Simulation summary

CaGe5P6SSe17 (Pc, #7) was studied in r2SCAN+rVV10, where its shear modulus equals 14 GPa and its Young's modulus equals 36 GPa.

Within r2SCAN+rVV10, Reuss's bound at 300 K, As4Ga2SnZn (I-4, #82) is found to have a Reuss bulk modulus at 300 K by r2SCAN of 68.0 GPa.

B6Sb (R-3m, #166) was studied in r2SCAN+rVV10, where its density equals 4.31 g/cm³, its energy above competing phases equals -1 meV/atom and its cohesive energy equals 5.80 eV/atom.

Sb4Se3Te3 (R3m, #160) (temperature: 600, bands: hse06) was studied in Boltzmann transport at a constant relaxation time (r2SCAN's bands fitted to HSE06's, with spin-orbit coupling), where its Seebeck coefficient without doping at 600 K equals 97 μV/K.

Within HSE06+D3, BeHg2Te3 (Cmc21, #36) is found to have a formation energy of -0.27 eV/atom.

The (010) surface of NbO2 (P21/c) was studied in r2SCAN+rVV10, where its work function equals 4.60 eV.

Within r2SCAN meta-GGA, SrLaAlTiO6 (F-43m) is found to have a magnetic moment of 0.00 μB/atom.

O6SbTiY (P312, #149) was studied in r2SCAN meta-GGA, where its bulk modulus equals 162 GPa.

The (10-10) surface of Zr3GeN2 (P63/mmc) was studied in r2SCAN meta-GGA, where its work function equals 2.96 eV.

Cs2Rb2Se (R-3m, #166) was studied in r2SCAN meta-GGA (remark: the magnetic order is undecided), where its magnetic moment equals 0.04 μB/atom.

AlRe2Ti (Fm-3m, #225) was studied in r2SCAN meta-GGA, where its density equals 12.76 g/cm³, its energy above competing phases equals 246 meV/atom, its cohesive energy equals 6.05 eV/atom and its states at Fermi level equals 1.18 per eV per atom.

TlCu3O2 (P-3m1) (temperature: 300) was studied in Boltzmann equation in PET-MAD, on a structure that the potential relaxed and DFT didn't, where its mean width of the phonons, as a share of their frequency, at 300 K by the Boltzmann equation in a learned potential equals 13.52 %.

Within r2SCAN+rVV10, B7N3O6 (Cm, #8) is found to have a volume of 9.3 Å³/atom.

Within ensemble Monte Carlo (on r2SCAN's valleys corrected by HSE06), tetragonal GeS2 (I-42d) (bands: hse06, direction: fastest, kelvin: 300, field: 100, length: 50) is found to have a maximum drift velocity of electrons of 0.63 10⁷ cm/s, a field at which electrons reach 90% of their maximum velocity of 320 kV/cm, a fall of the electrons' velocity between the field of its maximum and twice that field of 13 %, a drift velocity of electrons at 100 kV/cm of 0.28 10⁷ cm/s, a mean energy of electrons at 100 kV/cm of 0.046 eV and a mean velocity of electrons over their first 50 nm at 100 kV/cm of 0.27 10⁷ cm/s.

Within r2SCAN meta-GGA, Hf2HgO16Ta2Zr3 (P1, #1) is found to have a bulk modulus of 210 GPa.

Within r2SCAN meta-GGA, Ag2Pd3Sr (P6/mmm, #191) is found to have a volume of 19.6 Å³/atom.

Within GGA-PBEsol, CuBe2BS4 (Pmn21) is found to have a volume of 14.0 Å³/atom.

Zn3InNS3 (R3m) was studied in r2SCAN+rVV10, where its density equals 4.79 g/cm³, its energy above competing phases equals 37 meV/atom and its cohesive energy equals 3.45 eV/atom.

Within r2SCAN+rVV10, from the Fermi surface, Sr2IrAl (R3m) is found to have a mean plasma frequency of 3.36 eV.

Pb7Mn2Si6O21 (R-3) was studied in r2SCAN meta-GGA, where its density equals 6.57 g/cm³, its energy above competing phases equals 15 meV/atom and its cohesive energy equals 5.42 eV/atom.

AlAs2BeK (I-4m2, #119) was studied in r2SCAN+rVV10, where its bulk modulus equals 40 GPa.

CuLi2Se4Ta (P-42m, #111) was studied in HSE06, of the electrons alone, at long wavelengths, where its birefringence equals 0.260 and its refractive index equals 1.954.

SiTeTi (P4/nmm, #129) was studied in optB86b-vdW, where its barrier to sliding equals 11.49 meV/Å² and its barrier to sliding, at the harder gap if there are two equals 11.49 meV/Å².

O12SeTm6 (R-3, #148) was studied in r2SCAN meta-GGA, where its lattice thermal conductivity in its best direction at 300 K by the Boltzmann equation in r2SCAN equals 6.24 W/(m K).

Nb2V4O9 (P-3c1) (gap: HSE06, wavelength: 589, thickness: 30) was studied in r2SCAN+U with independent particles and HSE06's gap, where its spread of the onset of absorption between polarisations equals 0.07 eV, its absorption coefficient at 589 nm equals 27.80 per μm, its limiting solar efficiency of a film 30 nm thick equals 19.3 % and its electronic permittivity by independent particles equals 7.83.

Within GGA-PBEsol, the (101) facet of CoNi2Si6 (C2/c, #15) (spin polarization neglected) is found to have a work function of 4.93 eV.

Al4RhSi2Sr (P4/mmm, #123) was studied in Meep, on r2SCAN, where its wire-grid extinction ratio at 365 nm equals 35.3 dB and its wire-grid transmittance at 365 nm equals 66 %.

Within Boltzmann equation in r2SCAN+U, K3MoO4 (Pnma, #62) is found to have a mean width of the phonons, as a share of their frequency, at 300 K by the Boltzmann equation in r2SCAN+U of 9.34 %.

Within r2SCAN+rVV10, CdBe2Te3 (P42/mnm) is found to have a magnetic moment of 0.00 μB/atom.

Within r2SCAN meta-GGA, ClH2O6P2Rb2Sc (P-3m1, #164) is found to have a volume of 17.2 Å³/atom.

AgNbS2 (R3m, #160) was studied in r2SCAN+rVV10, where its magnetic moment equals 0.00 μB/atom.

Within r2SCAN+rVV10, AlBe2F14H4InNNa2Tl3 (P1, #1) is found to have a density of 5.22 g/cm³, an energy above competing phases of 18 meV/atom and a cohesive energy of 4.32 eV/atom.